Computed values

Mo1 S2 Se6 W3 (#156), electrons as charge carriers by r2SCAN + SOC (remark: The undoped crystal's own electrons and holes change the coefficient by 10 μV/K or more up to 10¹⁸ per cm³ at 600 K and up to 10¹⁹ at 900 K, and the second set's often at heavier doping and lower temperature too. Those values hang on the gap, and on giving electrons and holes the same relaxation time. r2SCAN usually makes a gap too narrow. HSE06 gives these bands a gap of 0.78 eV) → (PF/τ)_max (300 K) 4.3 ×10¹⁰ W/(m K² s), (PF/τ)_max (600 K) 12 ×10¹⁰ W/(m K² s), (PF/τ)_max (900 K) 19 ×10¹⁰ W/(m K² s)
Bi6 Ca1 O20 V4 (#2), oxygen vacancy (Vac_O), lattice site 2i, frac. coords [0.06, 0.81, 0.42] by DD-RSH-CAM (remark: further charges may be stable) → charge-state transition level (2+/+) under the CBM 1.70 eV, charge-state transition level (+/0) under the CBM 0.73 eV
O2 Rb1 Tm1 (#166), native thulium interstitial (Tm_i), at the allowed chemical potentials that minimize its formation energy by r2SCAN with HSE06 band edges (remark: further charges may be stable) → defect formation energy of the +3 charge state for EF at the valence band edge -2.74 eV, defect formation energy of the +2 charge state for EF at the valence band edge 1.42 eV
Mg3HfPt2 (Pmc21) by r2SCAN → zz component of the Hf electric-field-gradient tensor in its principal axis system 10.2 ×10²¹ V/m², electric field gradient asymmetry η at the hafnium nucleus 0.67, modulus of the hafnium nuclear quadrupole coupling e²Qq/h 832 MHz, highest pure quadrupole resonance frequency of hafnium 170 MHz
MgMnP (P4/nmm) by r2SCAN + SOC → magnetocrystalline anisotropy coefficient 0.20 MJ/m³, magneto-crystalline anisotropy energy E_MCA 0.059 meV per magnetic atom
Pd5Ag2Au2 (P-1) by r2SCAN → electric field gradient asymmetry η at the silver nucleus 0.17, zz component of the Au electric-field-gradient tensor in its principal axis system -1.92 ×10²¹ V/m², electric field gradient asymmetry η at the gold nucleus 0.67, modulus of the gold nuclear quadrupole coupling e²Qq/h 25.5 MHz, highest pure quadrupole resonance frequency of gold 13.6 MHz
Cl3 Cr1 F1 Tl2 (#65) by HSE06 → calculated band gap 2.24 eV
B6 Dy2 Os1 (#55), osmium-189 Mössbauer spectra by r2SCAN → signed quadrupole coupling constant (QCC) of Os 4.05 mm/s, zz component of the Os electric-field-gradient tensor in its principal axis system 5.69 ×10²¹ V/m², electric field gradient asymmetry η at the osmium nucleus 0.97
F2 O7 Te2 V2 (#2), at 300 kelvin by r2SCAN+U+rVV10 → lattice thermal conductivity (κl) along [100] 3.1 W m⁻¹ K⁻¹, lattice thermal conductivity κl in the b direction 1.4 W m⁻¹ K⁻¹, lattice thermal conductivity along [001] 3.2 W m⁻¹ K⁻¹
La4 Pd1 Pt1 (#124) by r2SCAN → total DOS at the Fermi energy 0.94 per eV per atom, bare electronic specific heat coefficient γ 13.26 mJ/(mol K²)
interface of Al0.75Ga0.25P0.6875Sb0.3125 with AlP0.8125Sb0.1875, (001) orientation, at the in-plane lattice constant of GaAs by HSE06 + SOC (remark: the electron barrier from the first layer into the second and hole barrier from the first layer into the second missed their lab checks) → CBO (AlP0.8125Sb0.1875 − Al0.75Ga0.25P0.6875Sb0.3125) -0.246 eV
Cu1 In3 P2 Te2 (#115) by HSE06 + SOC → Seebeck coefficient along a at zero doping and T = 300 K -567 μV/K, thermoelectric power of the undoped crystal parallel to the c axis at 300 K -964 μV/K
F6 Hg1 Li2 Zn1 (#146) by r2SCAN → zz component of the Hg electric-field-gradient tensor in its principal axis system 15.9 ×10²¹ V/m², electric field gradient asymmetry η at the mercury nucleus 0.00, modulus of the mercury nuclear quadrupole coupling e²Qq/h 149 MHz, highest pure quadrupole resonance frequency of mercury 74.4 MHz
Au2 In3 Pt1 Y3 (#189) by r2SCAN → modulus of the gold nuclear quadrupole coupling e²Qq/h 346 MHz, highest pure quadrupole resonance frequency of gold 173 MHz
barite-type europium(II) sulfate by r2SCAN+U → Curie temperature TC 0.88 K, mean-field critical temperature 1.1 K, Weiss temperature 1.1 K, total magnon bandwidth W_mag 0.12 meV, spin-wave exchange stiffness D 0.32 meV Å², micromagnetic exchange stiffness 0.01 pJ/m [measured: Curie-Weiss temperature = -4 K]
Al3 Sc2 V1 (#166) by r2SCAN + SOC → magnetocrystalline anisotropy coefficient 0.0034 MJ/m³, magneto-crystalline anisotropy energy E_MCA 0.0023 meV per magnetic atom
Al2 Ca2 Hf2 O9 (#60), silicon atom occupying an aluminum lattice site (Si_Al), at the allowed chemical potentials that minimize its formation energy by r2SCAN with HSE06 band edges → defect formation energy of the 0 charge state for EF at the valence band edge 1.40 eV
InAlAs2(110) with a TaN overlayer by r2SCAN → interfacial energy γ 0.70 J/m²
Ga1 In1 Ir2 (#123) by r2SCAN → zz component of the Ir electric-field-gradient tensor in its principal axis system 8.88 ×10²¹ V/m², electric field gradient asymmetry η at the iridium nucleus 0.00, modulus of the iridium nuclear quadrupole coupling e²Qq/h 175 MHz, highest pure quadrupole resonance frequency of iridium 87.6 MHz
PbI2/Bi2Te2Se van der Waals heterostructure by HSE06 with a spin-orbit shift → calculated Eg(Bi2Te2Se) 0.506 eV, calculated Eg(PbI2) 2.450 eV
C46H26Cl6 (#2) by r2SCAN+rVV10 shifted to the HSE06 gap → direct contribution to the absorption coefficient at 589 nm 7.8 per μm
Sr(OH)Cl·4H2O (#2), hole transport by HSE06 + SOC (remark: The holes are so heavy that they may hop rather than move in bands, which the calculation assumes) → (PF/τ)_max (300 K) 6.6 ×10¹⁰ W/(m K² s), (PF/τ)_max (600 K) 6.1 ×10¹⁰ W/(m K² s), (PF/τ)_max (900 K) 5.9 ×10¹⁰ W/(m K² s)
GaAl2Te3 (C2/m) by r2SCAN + SOC → intrinsic Seebeck coefficient along the direction of highest electrical conductivity at 900 K -114 μV/K
TmAcWO6 (P312), Nb on W's site, in the growth that favours it most by r2SCAN with HSE06 band edges → formation energy (EF = Eg/2) 0.36 eV